When Mo2Re [#69] is calculated with GGA-PBEsol, the ΔH_f is 0.07 eV/atom.
We ran r2SCAN+D3(BJ)-ATM on Ge_{As} in Al3P2As [#156] (substituted fraction x = 1/4) (remark: doubtful: the moment doesn't fit the electron count, so bands are partly filled on this k-mesh) and found that its computed largest spacing between adjacent energy levels near the Fermi level is 0.923 eV and its computed occupied-unoccupied gap is 0.000 eV.
We ran HSE06@PBE on KNaSe(110) surface [#216] (film thickness 5.2 Å) and found that its computed electronic band gap is 2.77 eV.
When ilmenite magnesium titanate(0001) surface (film thickness 9.2 Å) is calculated with r²SCAN, the surface energy per unit area is 1.21 J/m^2.
When C_{N} (next to 2 Al and 2 In) in In2Ga2AlN5 [#44] (10% C substitution) is calculated with GGA-PBEsol (remark: doubtful: the moment doesn't fit the electron count, so bands are partly filled on this k-mesh), the total magnetization of the cell is 0.867 μB and the maximum local spin moment is 0.247 μB.
We ran GGA-PBEsol on a neutral N vacancy (next to 1 Hf and 5 Ti) in HfTi2N3 [I4/mmm] (30-atom cell) and found that its DOS near E_F (about ±0.4 eV) is 0.411 states/eV per atom.
When K2MgZnF6 [#225] is calculated with PET-MAD-S 1.6 (machine-learned potential), the ΔH_f is -3.23 eV/atom.
We ran GGA-PBEsol on hcp silver(0001) surface [#194] (film thickness 14.4 Å) and found that its WF is 4.56 eV. Experimentally, Ag (Fm-3m) has a work function of 4.7 eV (clean surface).
We ran rev-vdW-DF2 on ordered Ba0.2Sr0.8 [#166] and found that its ΔH_f is 0.00 eV/atom.
When zinc-blende ZnO is calculated with GGA-PBE, the computed electronic band gap is 0.62 eV. In the lab, ZnO (F-43m) shows a band gap of 3.27 eV (zinc blende).
When the (0001) surface of Ir2ZnSi2 [P-3m1] (16.5 Å film) is calculated with GGA-PBEsol (remark: doubtful: it includes the strain energy of another functional's geometry), the surface energy per unit area is 1.47 J/m^2.
When BaSr2Zr2SnO9 [#65] is calculated with GGA-PBE, the electron effective mass is 0.52 m_0.
We ran GGA-PBEsol on a (001)-oriented slab of Cu (copper) (about 11 Å thick, with platinum in place of the outermost copper) and found that its nearest-neighbor distance averaged over all atoms is 2.528 Å, its separation of the outermost nuclei along the surface normal is 9.269 Å and its separation between a replacement atom and the closest atom in the rest of the thin film is 2.648 Å.
When a two-dimensional structure of 2H-vanadium disulfide (number of layers: 3) is calculated with PBE+D3(BJ), the total magnetic moment per atom is 0.29 μ_B/atom.
When zinc-blende cadmium sulfide(110) surface (film thickness 18.7 Å) is calculated with Stillinger-Weber (force field), the surface energy per unit area is 0.92 J/m^2.
We ran GGA-PBE on In_{Pb} in Pb2ZrTiO6 (PZT 50/50) [#107] (substituted fraction x = 1/6) and found that its a is 5.562 Å, its unit-cell parameter c is 9.550 Å, its average bond length at the dopant site (4 nearest neighbors) is 2.342 Å and its lattice volume change on a per-atom basis is 1.444 %.
When Rb_{Ba} in cubic perovskite barium ruthenate (substituted fraction x = 1/7) is calculated with MACE-MPA-0 (machine-learned potential), the energy of substitution is 3.00 eV.
When beta-yttrium disilicate(110) surface (film thickness 5.4 Å) is calculated with GGA-PBE, the surface energy per unit area is 1.02 J/m^2.
When Ti_{W} in W2C (ditungsten carbide) [#162] (16.7% Ti substitution) is calculated with LDA, the DOS near E_F (about ±0.4 eV) is 0.448 states/eV per atom.
When Cu_{Zn} in ordered Cd0.5Zn0.5O [#156] (-2.4% biaxial strain in the (0001) plane (indexed on the ordered cell), 1 in 9) is calculated with GGA-PBEsol, the a is 3.292 Å, the unit-cell parameter c is 5.756 Å, the average bond length at the dopant site (4 nearest neighbors) is 1.977 Å and the lattice volume change on a per-atom basis is -0.053 %.
When MgCo3O4 [#12] is calculated with rigid-ion Morse (force field) (remark: not the ground state), the mean atomic volume is 9.5 Å³ per atom.
When Zn_{Cd} (site 4 of 4) in Cd2HgTe3 [#6] (substituted fraction x = 1/8) is calculated with r²SCAN, the energy of substitution is 0.08 eV.
When Sn3PbI8 [P-3m1] is calculated with PBE+D3(BJ), the elastic modulus C33 is 19.06 GPa, the elastic modulus C44 is 6.99 GPa, the largest normal-mode wavenumber at the simulation cell's Brillouin-zone center is 134.8 cm⁻¹, the enthalpy of mixing ΔH_mix from the P-3m1 end members PbI2 and SnI2 is 0.299 meV per atom and the Poisson's ratio (Voigt–Reuss–Hill average) is 0.279.
When Pd4SnPbGe2 [#9] is calculated with LDA, the ΔH_f is -0.46 eV/atom.